Calculated properties

HgCd6Te7 (R3m) by SCAN (remark: doubtful: it includes the strain energy of another functional's geometry) -> E_form -0.43 eV/atom